First-principles data

At the r2SCAN+U level, V2OF8 [P2/c] shows a modulus of rigidity of 4 GPa and an elastic modulus (E) of 10 GPa. According to r2SCAN meta-GGA, Al3Zr4C6 [P6_3/mmc] has a modulus of rigidity of 167 GPa and an elastic modulus (E) of 396 GPa. At the r2SCAN meta-GGA level, SnCu2Th [P6_3/mmc] shows a modulus of rigidity of 52 GPa and an elastic modulus (E) of 134 GPa. According to r2SCAN+U+rVV10, Fe7Sb10O18Br8 [P-1] has a modulus of rigidity of 14 GPa and an elastic modulus (E) of 37 GPa. According to r2SCAN meta-GGA, Mn12Ge5 [I4/m] has a modulus of rigidity of 44 GPa and an elastic modulus (E) of 110 GPa. At the r2SCAN meta-GGA level, AlNbHf2 [Fm-3m] shows a modulus of rigidity of 52 GPa and an elastic modulus (E) of 137 GPa. At the r2SCAN meta-GGA level, ScNi4Cu3O12 [Im-3] shows a modulus of rigidity of 97 GPa and an elastic modulus (E) of 255 GPa. At the r2SCAN meta-GGA level, Ti4CN [P2_1/c] shows a modulus of rigidity of 127 GPa and an elastic modulus (E) of 316 GPa. According to r2SCAN+rVV10, Sb [I-43m] has a modulus of rigidity of 4 GPa and an elastic modulus (E) of 10 GPa. In the lab, Sb (rhombohedral, R-3m) shows a Young's modulus of 78 GPa. In the lab, Sb (trigonal, R-3m) shows a shear modulus of 20 GPa. At the r2SCAN meta-GGA level, VNiAl [P4mm] shows a modulus of rigidity of 82 GPa and an elastic modulus (E) of 213 GPa. According to r2SCAN+rVV10, AlIn2Sb3 [Imm2] has a modulus of rigidity of 25 GPa and an elastic modulus (E) of 65 GPa. At the r2SCAN meta-GGA level, chalcopyrite CdSiP2 shows a modulus of rigidity of 43 GPa and an elastic modulus (E) of 109 GPa. At the r2SCAN meta-GGA level, Ga4Cr [Im-3m] shows a modulus of rigidity of 74 GPa and an elastic modulus (E) of 179 GPa. According to r2SCAN meta-GGA, Sn2Ir [Fm-3m] has a modulus of rigidity of 36 GPa and an elastic modulus (E) of 99 GPa. According to r2SCAN meta-GGA, Sr2CN2Br2 [C2/m] has a modulus of rigidity of 17 GPa and an elastic modulus (E) of 44 GPa. At the r2SCAN+U level, MoTaO5 [C2/c] shows a modulus of rigidity of 92 GPa and an elastic modulus (E) of 240 GPa. At the r2SCAN meta-GGA level, euclase (BeAlSiO5H) shows a modulus of rigidity of 101 GPa and an elastic modulus (E) of 249 GPa. At the r2SCAN meta-GGA level, Mg2PN3 [Cmc21] shows a modulus of rigidity of 94.3 GPa and an elastic modulus (E) of 237 GPa. According to r2SCAN meta-GGA, CaBaTe4 [P4/nbm] has a modulus of rigidity of 20 GPa and an elastic modulus (E) of 51 GPa. At the r2SCAN meta-GGA level, Ni3Cs2S4 [Fmmm] shows a modulus of rigidity of 9 GPa and an elastic modulus (E) of 25 GPa. At the r2SCAN meta-GGA level, NbTaC2 [R-3m] shows a modulus of rigidity of 224 GPa and an elastic modulus (E) of 547 GPa. At the r2SCAN meta-GGA level, Ca5Te4S [Immm] shows a modulus of rigidity of 29 GPa and an elastic modulus (E) of 70 GPa. According to r2SCAN meta-GGA, Pt3Ca2O8 [R-3m] has a modulus of rigidity of 47 GPa and an elastic modulus (E) of 126 GPa. At the r2SCAN meta-GGA level, hexagonal Ni3N shows a modulus of rigidity of 80 GPa and an elastic modulus (E) of 213 GPa. According to r2SCAN meta-GGA, Sc3S2 [R-3m] has a modulus of rigidity of 48 GPa and an elastic modulus (E) of 123 GPa. According to DFT (PBEsol), ZrHfC [C2/m] has a modulus of rigidity of 75 GPa and an elastic modulus (E) of 189 GPa. At the r2SCAN meta-GGA level, InNi5La12 [Immm] (no spin) shows a modulus of rigidity of 11 GPa and an elastic modulus (E) of 30.1 GPa. According to r2SCAN meta-GGA, ReTaHf [Imma] has a modulus of rigidity of 96 GPa and an elastic modulus (E) of 251 GPa. According to r2SCAN meta-GGA, D019 Mn3Ga [P63/mmc] has a modulus of rigidity of 61 GPa and an elastic modulus (E) of 148 GPa. At the r2SCAN meta-GGA level, Ba3SbBO3 [P6_3/mmc] shows a modulus of rigidity of 28 GPa and an elastic modulus (E) of 71 GPa. At the r2SCAN meta-GGA level, hawleyite (CdS) (no spin) shows a modulus of rigidity of 17.1 GPa and an elastic modulus (E) of 46.8 GPa. Experiment gives CdS (P63mc) a shear modulus of 15 GPa. Experiment gives CdS (hexagonal, P63mc) a Young's modulus of 42 GPa (293 K, polycrystal average from single-crystal data). According to r2SCAN meta-GGA, Mg2BaF6 [P4/mmm] has a modulus of rigidity of 29 GPa and an elastic modulus (E) of 77 GPa.